Pt(111) with a quarter monolayer of N
functional: r²SCAN+rVV10
remark: the program warned about an electronic state; the added element's arrangement is assumed
d-band center of surface-layer Pt relative to the Fermi level: -2.73 eV